Computed values

crystal & space group & system & functional & remark & sensitivity of the defect formation energy to biaxial tensile strain in the (001) plane, charge state -3, electron chemical potential at the VBM [meV/%] & formation energy change per unit tensile strain under [100] uniaxial stress, q = -3, E$_{F}$ at the valence band maximum [meV/%] \\
\hline
monoclinic HfO$_{2}$ & P2$_{1}$/c & Ti$_{\mathrm{Hf}}$-Y$_{\mathrm{Hf}}$, in its lowest form at each charge & r2SCAN & the pair may not be bound; the supercell may bias an open shell's anisotropy; not checked against measurements & -251 & -195 \\